Computed values

- YScN2 in P4/mmm, -4.5% [100] uniaxial strain, lateral dimensions fixed: PBE energy relative to the unstrained cell 32.01 meV/atom, uniaxial stress, positive in tension -17.92 GPa
- Ba2InSbSe5 in Cmc21, +1.5% strain applied along the [001] axis: PBEsol energy relative to the unstrained cell 0.670 meV/atom, uniaxial stress, positive in tension 0.513 GPa